First-principles data

(101) face of alpha-cristobalite SiO$_{2}$ carrying 4.9 hydroxyls per square nanometre as single silanols, Cl atom (in Cl2MoO; bonded to Mo) of the adsorbed product of the step O-MoOCl3* + H → O-MoOCl2* + HCl (earlier: MoOCl4 binds at O-H and loses Cl as HCl), adsorbed at an areal density of 0.61/nm² by r2SCAN ΔSCF on r2SCAN+rVV10 geometries (remark: its lab check passed, but had no case like this; the product may have lower forms) -> Cl 2p3/2 core-level binding energy (CLBE, from the surface's pre-adsorption vacuum level, aligned to one measured peak) 204.38 eV
bare Ir(111) slab, Cl atom (bonded to Ta) of intact adsorbed TaCl5, adsorbed at an areal density of 0.98/nm² by PBEsol ΔSCF on r2SCAN+rVV10 geometries (remark: its lab check passed, but had no case like this; a charge-transfer final state, so the main line may lie higher) -> binding energy E$_{b}$ of the chlorine 2p3/2 level with respect to the Fermi energy after calibration to one experimental line 198.01 eV
Si(100)-2×1 surface saturated with H–Si–Si–OH dimers, all oriented the same way within a row, Cl atom (in Cl2HSi; bonded to Si; one of 2 alike) of reacted SiHCl3 (split into Cl2H2OSi (with OH from the slab, with no bond to the surface) and Cl (on Si)), adsorbed at an areal density of 0.85/nm² by PBEsol ΔSCF on r2SCAN+rVV10 geometries (remark: its lab check passed, but had no case like this; other products may be lower) -> Cl 2p3/2 core-level binding energy (CLBE, from the surface's pre-adsorption vacuum level, aligned to one measured peak) 204.60 eV
bare Ru(0001), Cl atom (in Cl4W; bonded to W) of the adsorbed product of the step WCl5 → WCl4* + Cl*, coverage 0.99 per nm² by r2SCAN ΔSCF on r2SCAN+rVV10 geometries (remark: its lab check passed, but had no case like this; the product may have lower forms) -> binding energy E$_{b}$ of the chlorine 2p3/2 level with respect to the Fermi energy after calibration to one experimental line 198.13 eV